First-principles data

r2SCAN ΔSCF on r2SCAN+rVV10 geometries predicts that a surface Al atom (bonded to 3 O and F, and to Cl of the adsorbate; 3.0 Å below the adsorbate-free surface's top heavy atom) beside reacted HfCl4 (split into Cl3Hf (on F and O) and Cl (on Al)) on am-Al₂O₃ with a surface F concentration of 7.2 at./nm² (areal coverage of 0.90 per square nanometer) (remark: its lab check passed, but had no case like this; one small patch, and a learned potential made the glass; the surface is metastable, as it has a lower form; other products may be lower) has an EB(Al 2p3/2) − EB(substrate Al 2p3/2) of -0.13 eV, a ΔBE_initial(Al 2p3/2) vs. substrate peak of -0.15 eV and an Al 2p3/2 XPS shift due to final-state effects, measured from the substrate's own peak of 0.02 eV.

r2SCAN ΔSCF on r2SCAN+rVV10 geometries gives a surface Al atom (bonded to O and 3 N; 1.8 Å below the surface's top heavy atom; one of 12 alike) of AlN(0001) with 75% OH and 25% H₂O on the top-layer Al sites (remark: its lab check passed, but had no case like this; the slab has an unscreened polarization field; the surface is metastable, as it has a lower form; the slab's own field lowers the top's lines by roughly 0.55 eV against the substrate's) an EB(Al 2p3/2) − EB(substrate Al 2p3/2) of -0.21 eV and a ΔBE_initial(Al 2p3/2) vs. substrate peak of -0.48 eV.